Task: estimate the r2SCAN meta-GGA result for D022-Ga₃Ti (NSP calculation).
Answer: density 6.91 g/cm³, cohesive energy Ec 3.70 eV atom⁻¹ and total DOS at the Fermi energy 0.328 per eV per atom

Q: What does r2SCAN meta-GGA give for MgNi27Si26 in Pm-3m?
A: The density is 6.54 g/cm³, the signed distance to the hull of all other phases (positive above) is 215 meV atom⁻¹, the cohesive energy Ec is 4.87 eV atom⁻¹ and the total DOS at the Fermi energy is 0.22 per eV per atom.